## Ru1 Ti1 [Pm-3m], copper-for-titanium substitution
optB86b-vdW on r²SCAN geometries results
remark: not checked against measurements; may not be converged with the cell's size
solution energy (against bulk Cu and bulk Ti): 1.66 eV